- PdLiAl4 [No. 166], at a pressure of 7.5 GPa: DFT-PBE a-axis lattice constant 4.107 Å, lattice constant c 19.89 Å, density 3.794 g/cc, average nearest-neighbor distance 2.493 Å, mean Li-site bond distance (CN = 8) 2.495 Å
- Sn2SSe [No. 31]: rVV10 a-axis lattice constant 4.156 Å, b lattice parameter 11.70 Å, lattice constant c 4.520 Å, density 5.267 g/cc, average nearest-neighbor distance 2.747 Å, minimum first-shell coordination distance d_min of Se 2.825 Å
- Al2PAs [No. 115]: DFT-PBE a-axis lattice constant 3.972 Å, lattice constant c 5.616 Å, density 2.996 g/cc, average nearest-neighbor distance 2.418 Å, minimum first-shell coordination distance d_min of P 2.403 Å, largest P–ligand distance in the first coordination shell 2.403 Å
- MnNi3 [No. 123], +1.6% uniaxial strain parallel to [001]: DFT-PBE a-axis lattice constant 2.498 Å, lattice constant c 7.198 Å, density 8.538 g/cc, average nearest-neighbor distance 2.498 Å, minimum first-shell coordination distance d_min of Ni 2.498 Å, largest Ni–ligand distance in the first coordination shell 2.531 Å
- Na8Tl6Co2O9 [No. 147]: PBE+U a-axis lattice constant 6.642 Å, lattice constant c 12.39 Å
- magnesium germanium nitride [No. 156], +3% equibiaxial strain in (0001): DFT-PBEsol a-axis lattice constant 3.305 Å, lattice constant c 5.289 Å, density 4.146 g/cc, average nearest-neighbor distance 1.898 Å, minimum first-shell coordination distance d_min of Ge 1.768 Å, largest Ge–ligand distance in the first coordination shell 1.768 Å [observed: unstrained MgGeN2 (Pna21): density = 4.41 g/cm³ (X-ray density, X-ray powder diffraction)]
- tetragonal tungsten trioxide [No. 129], +2% uniaxial strain parallel to [110]: DFT-PBEsol a-axis lattice constant 5.395 Å, lattice constant c 3.883 Å, density 6.814 g/cc, average nearest-neighbor distance 1.849 Å, minimum first-shell coordination distance d_min of W 1.781 Å, largest W–ligand distance in the first coordination shell 2.101 Å [observed: unstrained WO3 (P21/c): density = 7.29 g/cm³ (298 K); unstrained WO3 (α (tetragonal), P4/nmm): a = 5.25, c = 3.915 Å (phase stable 720 to 900 C)]
- SnSi2Ge3 [No. 44], -3% uniaxial strain parallel to [010]: DFT-PBEsol a-axis lattice constant 4.048 Å, b lattice parameter 11.76 Å, lattice constant c 5.792 Å, density 4.733 g/cc, average nearest-neighbor distance 2.409 Å, minimum first-shell coordination distance d_min of Sn 2.592 Å